DFT results

| compound | symmetry | case | functional | remark | result |
|---|---|---|---|---|---|
| Ti3V2Si3 | P63/mcm | +3% biaxial strain in the (10-10) plane | PW91 | - | density of states N(E) averaged over approximately E_F ± 0.4 eV 0.716 states/eV per atom |
| Hf2Ta3MoC6 | Cm | - | RPBE | - | density of states N(E) averaged over approximately E_F ± 0.4 eV 0.319 states/eV per atom |
| tetragonal Ba3ZrTi2Se9 | P4mm, No. 99 | - | PBEsol | - | density of states N(E) averaged over approximately E_F ± 0.4 eV 0.269 states/eV per atom |
| orthorhombic TiTa2Al9 | Fmmm, No. 69 | (001) in-plane biaxial strain of +1% | vdW-DF-C09 | - | density of states N(E) averaged over approximately E_F ± 0.4 eV 0.267 states/eV per atom |
| orthorhombic BaFe2P2I2 | Immm, No. 71 | spin-restricted | LDA | - | density of states N(E) averaged over approximately E_F ± 0.4 eV 0.869 states/eV per atom |
| monoclinic VNbO4 | P21, No. 4 | +3% [100] uniaxial strain, lateral dimensions fixed | PBEsol | - | density of states N(E) averaged over approximately E_F ± 0.4 eV 0.446 states/eV per atom; spin polarization around the Fermi energy 76.96 %; largest atomic spin magnetic moment 1.656 μB; strain-induced change in total energy 9.322 meV/atom; applied uniaxial stress (σ > 0 for tension) 9.496 GPa |
| tetragonal RhIr5Al6 | P4/mmm, No. 123 | - | PBEsol | doubtful | density of states N(E) averaged over approximately E_F ± 0.4 eV 0.254 states/eV per atom |
| cubic CaPbPt6O8 | Pm-3, No. 200 | - | PBE | - | density of states N(E) averaged over approximately E_F ± 0.4 eV 0.232 states/eV per atom |
| CSi5 | C2/m | - | LDA | - | density of states N(E) averaged over approximately E_F ± 0.4 eV 0.126 states/eV per atom |
| monoclinic NbSnS4 | P2/m, No. 10 | - | PBE+D3(BJ) | - | density of states N(E) averaged over approximately E_F ± 0.4 eV 0.355 states/eV per atom; Hill-averaged shear modulus G_H 26.30 GPa; aggregate Young's modulus Y (VRH) 64.27 GPa; maximum phonon frequency at Γ (simulation cell) 329.9 cm⁻¹ |
| Hg2Sb2Te5 | P-3m1 | P-3m1 order with 29% unlike pairs | PBE+D3(BJ) | - | density of states N(E) averaged over approximately E_F ± 0.4 eV 0.303 states/eV per atom |
| ZrWMo2S8 | Pmm2 | -1% uniaxial strain along [100] | GFN1-xTB (tight binding) | doubtful: it relaxed to a cell whose proportions differ from the given one's by over 8% | density of states N(E) averaged over approximately E_F ± 0.4 eV 0.333 states/eV per atom; strain-induced change in total energy 0.682 meV/atom; applied uniaxial stress (σ > 0 for tension) -1.302 GPa |
| trigonal TaCo3 | P3m1, No. 156 | external pressure of 5 GPa | PBEsol | - | density of states N(E) averaged over approximately E_F ± 0.4 eV 1.353 states/eV per atom; ΔH relative to R-3m 89.96 meV/atom |
| orthorhombic GaIn2As3 | Cmcm, No. 63 | external pressure of 6 GPa | RPBE | - | density of states N(E) averaged over approximately E_F ± 0.4 eV 0.472 states/eV per atom |
| hexagonal AlWN2 | P-6m2, No. 187 | lattice parameters set to VWN2 values | WC | - | density of states N(E) averaged over approximately E_F ± 0.4 eV 0.345 states/eV per atom |
| zeta phase FeZn13 | - | strained +3% in shear between [100] and [010] | PBE | - | density of states N(E) averaged over approximately E_F ± 0.4 eV 0.296 states/eV per atom |